First-principles data

migration of Cu atoms through the bulk iridium lattice by DFT-r2SCAN (remark: this method missed its lab check) → migration energy of the substitutional copper–iridium vacancy complex 2.36 eV